crystal  method  remark  adsorption energy from the free atom (negative if bound) [eV]
single Co adatom on Cu(111) with In in a quarter of its top layer  r2SCAN+rVV10  this method missed its lab check on metal adatoms; the added element's arrangement is assumed  -3.417
single Mo adatom on one pseudomorphic layer of Al grown on Ru(0001)  r2SCAN+rVV10  this method missed its lab check on metal adatoms; functionals disagree on its spin; the added element's arrangement is assumed  -2.868
Mo monomer on a pseudomorphic Ag monolayer supported on Mo(110)  GGA-PBEsol  the same calculation in r2SCAN+rVV10 missed its lab check on metal adatoms; the clean slab's structure differs between functionals; the added element's arrangement is assumed  -2.514
individual tungsten atom on otherwise adsorbate-free silicon (100) with rows of buckled dimers forming a p(2×2) structure  GGA-PBEsol  the same calculation in r2SCAN+rVV10 missed its lab check on metal adatoms; it lies within the top layers, so is no ordinary adatom  -6.911
Al self-adatom on Al(111) with 25 at.% Zn in the outermost layer  GGA-PBEsol  the same calculation in r2SCAN+rVV10 missed its lab check on metal adatoms; the added element's arrangement is assumed  -3.007
adsorbed Ti monomer on two Ti monolayers grown pseudomorphically on Ta(110)  GGA-PBEsol  the same calculation in r2SCAN+rVV10 missed its lab check on metal adatoms; the added element's arrangement is assumed  -4.691
single Cu adatom on W(110) with Ag in a quarter of its top layer  GGA-PBEsol  the same calculation in r2SCAN+rVV10 missed its lab check on metal adatoms; the added element's arrangement is assumed  -3.960
isolated Au adatom on Pd(111)  RPBE  the same calculation in r2SCAN+rVV10 missed its lab check on metal adatoms; the slab's magnetism may be an artefact  -2.239
single Cu adatom supported on a WSe<sub>2</sub> monolayer sheet  r2SCAN+rVV10  this method missed its lab check on metal adatoms  -1.320
a single Pt adatom on Rh(100)  RPBE  the same calculation in r2SCAN+rVV10 missed its lab check on metal adatoms  -4.664
Co self-adatom on Co(0001) with 25 at.% Au in the outermost layer  r2SCAN+rVV10  this method missed its lab check on metal adatoms; the added element's arrangement is assumed  -4.206
a single Cu adatom on Ir(111) under 3% of biaxial tension  GGA-PBEsol  the same calculation in r2SCAN+rVV10 missed its lab check on metal adatoms  -3.703
a single Hf adatom on monolayer MoS2  HSE06+D3(BJ)//r2SCAN+rVV10  the same calculation in r2SCAN+rVV10 missed its lab check on metal adatoms; the adatom is metastable, as it's lower once it enters or rearranges the surface  -2.972
a single Pt adatom on bare tetragonal W2N(001), of the β-Mo2N type  RPBE  the same calculation in r2SCAN+rVV10 missed its lab check on metal adatoms; the surface is metastable, as it has a lower form  -5.542
single C adatom on clean α-Al<sub>2</sub>O<sub>3</sub>(0001)  rev-vdW-DF2  not checked against measurements  -2.503
a single Ag adatom on graphene  r2SCAN+rVV10  this method missed its lab check on metal adatoms  -0.274
a single H adatom on bare TiN(100)  r2SCAN+rVV10  not checked against measurements; the program warned about an electronic state  -2.235
isolated Ni adatom on Ti(0001)  GGA-PBEsol  the same calculation in r2SCAN+rVV10 missed its lab check on metal adatoms; the program warned about an electronic state  -5.604
a single Ni adatom on Ag(111)  RPBE  the same calculation in r2SCAN+rVV10 missed its lab check on metal adatoms  -2.048
lone Mo ad-atom directly on GaN(10-10), with no layer in between  r2SCAN+rVV10  this method missed its lab check on metal adatoms; the adatom is metastable, as it's lower once it enters or rearranges the surface  -2.613